- CrMo₂Rh₆Pt₃ [C2/m]: r2SCAN meta-GGA mean separation ⟨d⟩ between chromium and its 12 closest neighbors 2.737 angstrom, mean separation ⟨d⟩ between molybdenum and its 12 closest neighbors 2.719 angstrom